[r2SCAN] orthorhombic Ba₂MgGa₄Al₃ in C222, substitutional indium impurity at the gallium site (site 3 of 3), 1 in every 12 substituted: density of states within about 0.4 eV of the Fermi energy = 0.293 states/eV per atom
[HSE06] rhombohedral Pb₄GeTe₅ in R3̄m, (112̄0) facet, thickness t = 6.7 Å: IP = 4.5 eV